{"formula": "MoOCl₃ + Zn → MoOCl₂ + ZnCl reaction with all species adsorbed on Mo(110)", "xc": "r²SCAN+rVV10//rev-vdW-DF2", "remark": "the same calculation in rev-vdW-DF2 missed its lab check; only an estimate, as no saddle converged", "Ea relative to separately adsorbed reactants [eV]": 0.74}
{"formula": "Rh(CH₃)Cl₂ + H → RhCl₂ + CH₄ reaction with all species adsorbed on Rh(111)", "xc": "optB88-vdW//rev-vdW-DF2", "remark": "the same calculation in rev-vdW-DF2 missed its lab check", "Ea relative to separately adsorbed reactants [eV]": 0.52}
{"formula": "the reaction cyclo[C(C(CH)(CH2))CH(O)CHC(C)CHCH]* + O* → cyclo[C(C(C)(CH2))CH(O)CHC(C)CHCH]* + OH* on Ru(0001)", "xc": "optB88-vdW//rev-vdW-DF2", "remark": "the same calculation in rev-vdW-DF2 missed its lab check", "Ea relative to separately adsorbed reactants [eV]": 1.59}
{"formula": "CCHCH₂CCCH₂CH₂CHO + O → CCHCH₂CCCH₂CH₂CO + OH reaction with all species adsorbed on Ir(211)", "xc": "rev-vdW-DF2", "remark": "this method missed its lab check", "Ea relative to separately adsorbed reactants [eV]": 1.75}
{"formula": "the reaction NH* + O* → OH* + N* on Ru/Si-terminated CsCl-type RuSi(110)", "xc": "r²SCAN+rVV10//rev-vdW-DF2", "remark": "the same calculation in rev-vdW-DF2 missed its lab check", "Ea relative to separately adsorbed reactants [eV]": 1.45}
{"formula": "the reaction Ti(N(CH3)2)2CpN* + H* → Ti(N(CH3)2)CpN* + HN(CH3)2* on N/Ti-terminated TiN(100)", "xc": "rev-vdW-DF2", "remark": "this method missed its lab check", "Ea relative to separately adsorbed reactants [eV]": 0.88}
{"formula": "reaction Ti(N(CH3)2)2Cl2* + SiCl3* → Ti(N(CH3)2)2Cl* + SiCl4* on Si-terminated C54-TiSi2(111)", "xc": "rev-vdW-DF2", "remark": "this method missed its lab check; further bonds break past the saddle", "Ea relative to separately adsorbed reactants [eV]": 1.58}
{"formula": "the reaction RhCl(CO)2* + SiH3* → Rh(CO)2* + SiH3Cl* on Si-terminated MnP-type RhSi(011) (axes b < a < c)", "xc": "r²SCAN+rVV10//rev-vdW-DF2", "remark": "the same calculation in rev-vdW-DF2 missed its lab check; further bonds break past the saddle", "Ea relative to separately adsorbed reactants [eV]": 0.96}
{"formula": "CH₂CHC(O)CHCHCHCH + O → CH₂CHC(O)CHCHCHC + OH reaction with all species adsorbed on Ni(111)", "xc": "r²SCAN+rVV10//rev-vdW-DF2", "remark": "the same calculation in rev-vdW-DF2 missed its lab check; close to its periodic image, so may depend on the cell's size", "Ea relative to separately adsorbed reactants [eV]": 1.22}
{"formula": "reaction Sc(MeCp)3* + H* → Sc(MeCp)2* + MeCpH* on Al/Sc-terminated Al3Sc(111)", "case": "MeCpH: 1-methylcyclopentadiene", "xc": "optB88-vdW//rev-vdW-DF2", "remark": "the same calculation in rev-vdW-DF2 missed its lab check; the saddle is only one stage's, and another may be higher; DFT didn't follow the whole path", "Ea relative to separately adsorbed reactants [eV]": 1.37}
{"formula": "Ta(CH₃O)₅* + H* -> Ta(CH₃O)₄* + CH₃OH* step on the Al-terminated Al₃Ta(110) slab", "xc": "rev-vdW-DF2", "remark": "this method missed its lab check", "Ea relative to separately adsorbed reactants [eV]": 1.67}
{"formula": "reaction H2* + O* → OH* + H* on Si-terminated hexagonal MoSi2(10-11)", "xc": "RPBE//rev-vdW-DF2", "Ea relative to separately adsorbed reactants [eV]": 0.96}
{"formula": "reaction NiH(tmeda)Cl* + H* → Ni(tmeda)Cl* + H2* on Al/Ni-terminated NiAl(110)", "case": "tmeda: tetramethylethylenediamine", "xc": "RPBE//rev-vdW-DF2", "remark": "only an estimate, as no saddle converged; further bonds break past the saddle", "Ea relative to separately adsorbed reactants [eV]": 1.18}
{"formula": "reaction Co(tmeda)Cl2* + SiCl3* → Co(tmeda)Cl* + SiCl4* on Co/Si-terminated CoSi(100)", "case": "tmeda: tetramethylethylenediamine", "xc": "r²SCAN+rVV10//rev-vdW-DF2", "remark": "the same calculation in rev-vdW-DF2 missed its lab check; the energy of spin polarization is rev-vdW-DF2's; the saddle has no imaginary mode on a rigid slab; may be too high, as its change with spin is borrowed; the barrier may be far too high, as the path may not begin at the reactant's lowest pose; the slab's lower magnetic state isn't used", "Ea relative to separately adsorbed reactants [eV]": 2.30}
{"formula": "conversion of adsorbed NiCl₂ and adsorbed SiCl₃ into adsorbed NiCl and adsorbed SiCl₄ on Si-terminated NiSi₂(111)", "xc": "r²SCAN+rVV10//rev-vdW-DF2", "remark": "the same calculation in rev-vdW-DF2 missed its lab check; a lower minimum lies just before the saddle; only an estimate, as no saddle converged; further bonds break past the saddle", "Ea relative to separately adsorbed reactants [eV]": 0.61}
{"formula": "elementary step Al(CH₃CH(CH₂)CH₃)2* + CuCl* → Al(CH₃CH(CH₂)CH₃)2Cl* + Cu* on the Al termination of θ-CuAl₂(001)", "xc": "r²SCAN+rVV10//rev-vdW-DF2", "remark": "the same calculation in rev-vdW-DF2 missed its lab check; the saddle has no imaginary mode on a rigid slab; the surface itself rearranges", "Ea relative to separately adsorbed reactants [eV]": 0.33}
{"formula": "CHCHCCHO + O → CHCHCCO + OH reaction with all species adsorbed on Cu(111)", "xc": "rev-vdW-DF2", "remark": "this method missed its lab check", "Ea relative to separately adsorbed reactants [eV]": 1.40}
{"formula": "reaction Co(iPr-amd)2* + H* → Co(iPr-amd)* + HiPr-amd* on Si-terminated CoSi2(111)", "case": "HiPr-amd: N,N'-diisopropylacetamidine, iPr-amd: N,N'-diisopropylacetamidinate", "xc": "rev-vdW-DF2", "remark": "this method missed its lab check; the path may rise further; the barrier may be far too high, as the path may not begin at the reactant's lowest pose; only an estimate, as no saddle converged", "Ea relative to separately adsorbed reactants [eV]": 1.34}